First-principles data

Calculations on Ba2CN2F2 (No. 164) with HSE yield a computed band gap Eg of 4.7 eV.